{"compound": "gaseous (2,4-dimethylpentadienyl)(ethylcyclopentadienyl)ruthenium (Ru(EtCp)(dmpd))", "system": "C atom (bonded to 3 C and Ru; C-C 1.42 to 1.50 Å, C-Ru 2.23 Å), gas phase, single molecule", "method": "PBEsol ΔSCF on r²SCAN+rVV10 geometries", "remark": "its lab check passed, but lacked some of these elements", "vacuum-referenced C 1s core-level binding energy calibrated against one experimental peak [eV]": 290.29, "C 1s CLS relative to C coordinated to 4 H in an isolated CH4 molecule [eV]": -0.55}
{"compound": "dissociation of adsorbed CH3C into adsorbed CH2C and an adsorbed H atom on Si-terminated PtSi(011) (axes b < a < c)", "method": "harmonic transition-state theory on RPBE//rev-vdW-DF2", "remark": "the surface itself rearranges", "log10 of the rate constant of the forward reaction in s⁻¹ at 200 °C": 4.1, "log10 of the rate constant of the forward reaction in s⁻¹ at 300 °C": 5.6, "log10 of the rate constant of the forward reaction in s⁻¹ at 400 °C": 6.7, "300 °C reverse rate constant per site at unit coverages, log10(k/s⁻¹)": 2.4}
{"compound": "single-layer Ga2S3 with an α-In2Se3-type structure", "system": "uniform polarization reversal at fixed lattice, starting with the fourfold metal below and sixfold above, s is the path length over all atoms", "method": "r²SCAN+rVV10", "remark": "not checked against measurements", "vacuum-to-vacuum electrostatic potential step (top minus bottom, s = 2.01 Å) [V]": 0.00}
{"compound": "α-cristobalite SiO2(101) with 4.9 Q³ silanols/nm²", "system": "Hf atom (bonded to 4 I, and to O of the surface) of intact adsorbed HfI4, θ = 0.61 nm⁻²", "method": "PBEsol ΔSCF on r²SCAN+rVV10 geometries", "remark": "not checked against measurements; less sure for a transition metal in a compound", "Hf 4f7/2 CLS relative to Hf coordinated to 4 I in an isolated HfI4 molecule [eV]": -0.60}
{"compound": "one Mo atom on free-standing monolayer 1H-MoS2 with O in place of one S of the upper face", "method": "RPBE on r²SCAN+rVV10 geometries", "remark": "the same calculation in r2SCAN+rVV10 missed its lab check", "maximum binding energy over all sites, relative to the free atom (positive = bound) [eV]": 2.08, "transition-state energy for penetration relative to the free atom [eV]": 1.53, "relative energy of the deepest site (zero: adatom on pristine sheet) [eV]": -1.26, "energy difference between the penetration transition state and an adatom on the pristine sheet, positive if the transition state is higher [eV]": 2.35}
{"compound": "the gas-phase dissociative ionization e⁻ + SiHMeCl → SiHMe + Cl⁺ + 2 e⁻", "method": "ωB97M-V//ωB97X-D3(BJ)", "remark": "not checked against measurements", "reaction threshold energy from thermochemistry at 0 K [eV]": 16.65}
{"compound": "diamond cubic Si", "space_group": "Fd-3m", "system": "O on Si's site, charge +1, C2v symmetry", "method": "HSE06 at r²SCAN's lattice", "⟨d(O–Si)⟩ (defect O, 2 neighbors, 64-site cell, 1 k-point) [Å]": 1.710}
{"compound": "N dangling bond (backed by three Si) near the interface of Si3N4 on Si(111)", "system": "5.2 Å into the amorphous Si3N4 from interface 1, total charge 0, reaction: N• + H2 → N-H + H", "method": "r²SCAN+rVV10 + transition-state theory with a kT/h prefactor", "remark": "one path at one site in one model; not checked against measurements", "log10 of the backward rate constant in s⁻¹, including ZPE correction, at 125 °C": 10.1, "log10 of the backward rate constant in s⁻¹, including ZPE correction, at 400 °C": 11.5}
{"compound": "gas-phase dissociation Rh(MeCp)(CO) → Rh(MeCp) + CO", "method": "r²SCAN-D4//ωB97X-D3(BJ)", "remark": "not checked against measurements; a ground state's spin is unsure", "BDE at 0 K [eV]": 2.43}
{"compound": "transfer of one CH3CH(CH3)O ligand from adsorbed Al(CH3CH(CH3)O)(C2H5)2 to the Al-terminated γ-TiAl(110) surface to leave adsorbed Al(C2H5)2", "method": "r²SCAN+rVV10//rev-vdW-DF2", "remark": "the same calculation in rev-vdW-DF2 missed its lab check; the slab's lower magnetic state isn't used; a reactant or product has no intact minimum", "activation energy from the adsorbed reactant [eV]": 0.89, "TS energy vs. gas-phase reactant [eV]": -1.40}
{"compound": "bare (100) face of TiN", "system": "reaction [CHO2]* + Ru(EtCp)2 → EtCp* + [CHO2]Ru(EtCp)* (Ru(EtCp)2 = bis(ethylcyclopentadienyl)ruthenium) at a full inhibitor layer of HCOOH (bound by HCOOH → CHO2* + ½ H2; 5.6 per nm²), 1.78 nm² supercell, gas pressure 10 Pa", "method": "transition-state theory on rev-vdW-DF2//r²SCAN+rVV10", "remark": "not checked against measurements; from a constrained structure, not a true saddle; the final products' energy is unknown; with estimated vibrations", "log10(r_net / s⁻¹) per site at 150 °C, competing reactions neglected": -38.8, "log10(r_net / s⁻¹) per site at 250 °C, competing reactions neglected": -31.6, "log10(r_net / s⁻¹) per site at 350 °C, competing reactions neglected": -26.6}
{"compound": "formation of H2SO4 and SiH(OH)(SiH3)2 from S(O)2(OH)(OOH) and SiH2(SiH3)2 in aqueous solution", "system": "pure water as a continuum only, non-dissociated solutes at 1 mol/L", "method": "ωB97M-V/SMD//B3LYP-D4", "remark": "checked against only a few measurements", "ΔG_rxn at 25 °C [kJ/mol]": -421.0, "Eel(products) − Eel(reactants) [kJ/mol]": -427.2}
{"compound": "VN", "space_group": "P-6m2", "system": "Al migration by the vacancy mechanism, on V's site, paired with a vacancy of V", "method": "HSE06 on r²SCAN geometries", "remark": "not checked against measurements; a structure wasn't relaxed in its final electronic state; a hybrid on so coarse a k-mesh is unreliable in a metal; activation energies built on it missed their lab check", "migration barrier within the (001) plane [eV]": 2.20}
{"compound": "bare monoclinic HfO2(001)", "system": "C atom (in C3H9Si; bonded to 3 H and Si; one of 3 alike) of reacted SiMe3Cl (split into C3H9Si (on O) and Cl (on Hf)), coverage 0.95 per nm²", "method": "r²SCAN ΔSCF on r²SCAN+rVV10 geometries", "remark": "not checked against measurements; the surface is metastable, as it has a lower form; other products may be lower", "C 1s XPS chemical shift vs. C bonded to 3 H and one Si in gas-phase TMCS [eV]": -0.82, "initial-state part of the C 1s shift (relative to C bonded to 3 H and Si in gaseous SiMe3Cl) [eV]": 0.24, "final-state (screening) part of the C 1s shift (relative to C bonded to 3 H and Si in gaseous SiMe3Cl) [eV]": -1.06}
{"compound": "thermal ALD of Ni2Si on Ni-terminated δ-Ni2Si(100) (axes b < a < c) from Ni(iPr-amd)2, then SiH3CH3", "system": "doses: 10 Pa for 2 s then 100 Pa for 10 s, with 5 s purges, iPr-amd: N,N'-diisopropylacetamidinate", "method": "a mean-field microkinetic model on optB88-vdW//rev-vdW-DF2 (worse than guessing on published processes)", "remark": "this model missed its lab check; growth from the precursor alone may be false; the model has no sink for the precursor's carbon, so any that stays limits growth; saturation is unsure, as dense layers rebuild the surface; no growth of Ni2Si, with solid C favoured; that may be false, as this functional puts deposition too far uphill; a gap in growth may be false, as a full layer can jam in the model", "net GPC (Ni, 100 °C) [atoms/nm²]": 0.15, "net GPC (Si, 100 °C) [atoms/nm²]": 0.29}
{"compound": "isolated neutral Rb–Hf atom pair", "system": "lowest electronic state found, relative to the separated-atom limit", "method": "scalar-relativistic LDA", "remark": "not checked against measurements", "interaction energy ΔE_int at 0.8 Å [eV]": 548.7, "interaction energy ΔE_int at 0.9 Å [eV]": 341.2, "interaction energy ΔE_int at 1 Å [eV]": 217.3}
{"compound": "gaseous [GaF3]2", "system": "name: gallium trifluoride dimer", "method": "ωB97X-D3(BJ)", "ZPE correction [eV]": 0.396, "lowest harmonic wavenumber ν̃_min [cm^-1]": 33, "max. harmonic vib. freq. [cm^-1]": 773}
{"compound": "the reaction AlHF2* → AlF2* + H* on Al/Ni-terminated NiAl(110)", "method": "harmonic transition-state theory on rev-vdW-DF2", "remark": "this method missed its lab check on barriers", "log10 of the rate constant of the forward reaction in s⁻¹ at 200 °C": 13.0, "log10 of the rate constant of the forward reaction in s⁻¹ at 300 °C": 13.1, "log10 of the rate constant of the forward reaction in s⁻¹ at 400 °C": 13.1, "300 °C reverse rate constant per site at unit coverages, log10(k/s⁻¹)": 11.6, "log10 γ at 300 °C, γ = reaction probability per gas-surface collision": 0.0}
{"compound": "carbon-bridged OSG (SiCOH) with bridging CH2:O = 1:3 (model Si32C16O48H32)", "system": "reaction Si-C + HF → Si-F + H-C of one molecule with one Si-C bond, min. found across such bonds", "method": "r²SCAN on r²SCAN+rVV10 geometries", "remark": "the same calculation in r2SCAN+rVV10 missed its lab check on reaction energies; the glass is a bond-switching model", "ΔEr with respect to the isolated gas molecule and the empty glass host (exothermic if < 0) [eV]": -1.62}
{"compound": "corundum (aluminum(III) oxide)", "system": "native O interstitial, lowest-energy configuration for each charge state", "method": "HSE06", "remark": "the supercell may bias an open shell's anisotropy; not checked against measurements", "biaxial strain coefficient of the formation energy ((001) plane, tensile strain positive) in charge state +1, Fermi energy at the valence-band maximum [meV/%]": -176, "minimum ∂E_form/∂ε over orientations, uniaxial tension along [100] with lateral relaxation, charge state +1, Fermi level at Ev [meV/%]": -111, "upper limit over orientations of the formation energy vs. tensile strain slope, uniaxial stress along [100], charge +1, Fermi energy at the valence band edge [meV/%]": -37}
{"compound": "antipolar orthorhombic (Pbca) HfO2 doped with 3.12 cat.% Sr, charge-compensated by oxygen vacancies on 1.56% of the O sites", "system": "on a (111) polar-phase template at 0% epitaxial strain, in its own energetically favored orientation, one Hf31SrO63 quasirandom configuration", "method": "LDA", "remark": "not checked against measurements", "smallest of the three pseudocubic lattice parameters [Å]": 4.968, "length of the middle pseudocubic axis [Å]": 5.027, "pseudocubic long-axis length [Å]": 5.193}
{"compound": "zinc monoxide", "system": "Mg incorporated on the Zn sublattice adjacent to Sn incorporated on the Zn sublattice, charge +2, atom: Mg with 4 O at 1.93 to 2.03 Å, part of the defect", "method": "HSE06 ΔSCF on r²SCAN geometries", "remark": "such values missed their lab check, which had only other elements; the frozen core may make Mg's shifts 10 to 20% too large", "Mg 2p core-level shift with respect to Mg_Zn in the 0 charge state [eV]": 1.07}
{"compound": "gas-phase dissociative electron attachment e⁻ + HfMeCl2 → HfMeCl⁻ + Cl", "method": "B2GP-PLYP-D3(BJ)//ωB97X-D3(BJ)", "remark": "not checked against measurements", "reaction threshold energy from thermochemistry at 0 K [eV]": 4.46}
{"compound": "a-Si3N4", "system": "reaction Si-N + H2S → Si-SH + H-N of one molecule with one Si-N bond, single reaction site picked for a low TS: breaking bond 1.82 Å, first shell of attacked Si 4 N, first shell of leaving N 3 Si, angles to the bond at leaving atom 90° and 134°", "method": "PBE0-D3(BJ) on r²SCAN+rVV10 geometries", "remark": "a learned potential made the glass; the highest of 2 saddles", "computed Γ-point band gap of the cell at the transition state [eV]": 5.28}